Calculated properties

At the r2SCAN level, K2LaPrO4 in P2/m, #10 (remark: 4f levels left out) shows a theoretical direct band gap of 4.00 eV.

According to r2SCAN, La2CuGa3Al4 in P-4m2, #115 has a volume-normalized absorption cross section of a small nanosphere in water (400–700 nm) of 11 μm²/μm³ and a volume-normalized absorption cross section of a small nanosphere in water (700–1350 nm) of 4.0 μm²/μm³.

According to r²SCAN+U shifted to the HSE06 gap, Ca2Fe(BO3)2 in C2/m, #12 has a static index of refraction (electronic only) of 1.80, an electronic part of the relative permittivity (εel) of 3.24, an index of refraction at 589 nm of 1.82, a zero-frequency electronic birefringence Δn(0) of 0.064, a birefringence (λ = 589 nm) of 0.068 and an Abbe no. of 47.

At the HSE06 level, Li5InO4 in P2/m, #10 shows a theoretical energy gap of 5.0 eV.

At the r²SCAN+rVV10 level, 1T-TaS2 in P-3m1 shows a Ta-5d N(EF) per eV per Ta atom of 1.03 and a S-3p N(EF) per eV per S atom of 0.18.

At the r²SCAN shifted to the HSE06 gap level, KNbV2O8 in Pnma, #62 shows a refractive index na at 589 nm of 2.14, a refractive index along the b axis at 589 nm of 2.12 and a n (E ∥ c, λ = 589 nm) of 2.15.

According to r2SCAN, BaYTl2 in P4/mmm has a Ba-5d N(EF) per eV per Ba atom of 0.46, an Y-4d N(EF) per eV per Y atom of 0.91, a Tl-6s N(EF) per eV per Tl atom of 0.050 and a Tl-6p N(EF) per eV per Tl atom of 0.44.

According to r²SCAN+rVV10, C15H17N3O4S in P21 has a formation enthalpy of -0.1 eV atom⁻¹.

At the r2SCAN level, CaMgAgGa2 in I-4m2, #119 shows a formation enthalpy of -0.3 eV atom⁻¹.

According to r2SCAN, La2PdCu6Al3 in P2/m, #10 has a La-5d N(EF) per eV per La atom of 0.86, a La-4f N(EF) per eV per La atom of 0.084, a Pd-4d N(EF) per eV per Pd atom of 0.26, a Cu-3d N(EF) per eV per Cu atom of 0.12 and an Al-3p N(EF) per eV per Al atom of 0.50.

According to r2SCAN, La3Fe2Ge2N3 in I4/mmm has a theoretical energy gap of 0.0 eV.

According to r2SCAN, NiAl2 in I4/mmm, #139 has a formation enthalpy of -0.5 eV atom⁻¹.

At the r2SCAN level, Pt2Ga in Pnma, #62 shows a Ga-site Vzz of 5.08 ×10²¹ V/m², an electric field gradient asymmetry η at the gallium nucleus of 0.28, a modulus of the gallium nuclear quadrupole coupling e²Qq/h of 21.0 MHz and a Ga NQR frequency ν_NQR (highest line) of 10.6 MHz.

At the r2SCAN level, indium β-alumina (InAl11O17) shows a splitting of the top two valence bands of 0.00 eV.

According to r2SCAN, Dy3Sc2S7 in C2/m, #12 has a formation enthalpy of -2.3 eV atom⁻¹.

At the r2SCAN level, TiTa2W2Mo4 in C2/m, #12 shows an Im ε_inter at ħω = 0.5 eV of 64, an Im ε_inter at ħω = 0.75 eV of 40, an Im ε_inter at ħω = 1 eV of 45, an Im ε_inter at ħω = 1.25 eV of 38, an Im ε_inter at ħω = 1.5 eV of 32 and an Im ε_inter at ħω = 2 eV of 26.

According to r2SCAN, LaIr3Zn2 in P6/mmm, #191 has a shear modulus of elasticity of 72.3 GPa, a Young's modulus of 191 GPa, a Poisson's ratio of 0.32, a mass per unit volume of 13.5 g cm⁻³, a bulk modulus under hydrostatic loading of 178 GPa and a universal anisotropy factor AU of 0.12.

At the r2SCAN level, Y2WCrC3 in Cm, #8 shows a shear modulus of elasticity of 78.6 GPa, a Young's modulus of 201 GPa, a Poisson's ratio of 0.28, a mass per unit volume of 7.47 g cm⁻³, a bulk modulus under hydrostatic loading of 149 GPa and a universal anisotropy factor AU of 0.42.

According to r2SCAN, Y2Ir2Cu in Immm has a minimum iridium–copper bond distance d_min of 2.60 Å and a minimum yttrium–iridium bond distance d_min of 2.86 Å.

According to r2SCAN, Pu3SnC in Pm-3m, #221 has an abs(m_spin) on Pu (SOC) of 4.30 Bohr magnetons, an abs(m_spin) on Sn (SOC) of 0.26 Bohr magnetons, an abs(m_spin) on C (SOC) of 0.43 Bohr magnetons and a net spin moment with SOC of 15.44 μB per formula unit.

At the r²SCAN+rVV10 level, TlPdScCl6 in P312, #149 shows a formation enthalpy of -1.6 eV atom⁻¹.

At the r2SCAN level, WCoRuIr in Pmmm, #47 shows a shear modulus of elasticity of 185 GPa, a Young's modulus of 462 GPa, a Poisson's ratio of 0.25, a mass per unit volume of 16.6 g cm⁻³, a bulk modulus under hydrostatic loading of 301 GPa and a universal anisotropy factor AU of 0.43.

According to r2SCAN, CuAgAu4 in Cmmm, #65 has a density of states at the Fermi energy of 0.28 per eV per atom.

According to r²SCAN+rVV10, RbTaH2Cl8 in P-1, #2 has a minimum hydrogen–chlorine bond distance d_min of 1.31 Å, a minimum tantalum–chlorine bond distance d_min of 2.35 Å and a minimum rubidium–chlorine bond distance d_min of 3.30 Å.

According to r2SCAN, HfZr2N in Immm, #71 has a Re εr at 633 nm wavelength of -0.59 and an imaginary relative permittivity (2nk) at 633 nm of 21.

At the r2SCAN level, Ba2Ni2Ge2N in C2/m, #12 shows a Re εr at 633 nm wavelength of 0.16 and an imaginary relative permittivity (2nk) at 633 nm of 9.8.

At the r2SCAN level, MnRhAu2 in P4/mmm, #123 shows a product of resistivity and electron mean free path along the least favourable axis of 12.6 ×10⁻¹⁶ Ω m².

At the r²SCAN+rVV10 level, Sr2Ag3InSb4 in P-4m2, #115 shows a modulus of the indium nuclear quadrupole coupling e²Qq/h of 135 MHz and an In NQR frequency ν_NQR (highest line) of 22.5 MHz.

According to r²SCAN+rVV10, Na2Mn2PaSe6 in C2/m has an average volume per atom of 25 A^3/atom.

According to r2SCAN, Y6C2Se3S in C2/m has an occupied S 3p band centre relative to EF of -5.33 eV.

At the r2SCAN level, Cs4KHg3F12 in Im-3m, #229 shows a net spin moment with SOC of 0.96 μB per formula unit.

At the r2SCAN level, BeO in Pm-3n, #223 shows a formation enthalpy of -2.9 eV atom⁻¹. Experiment gives BeO (P63mc) a formation enthalpy of -609.4 kJ/mol (298 K).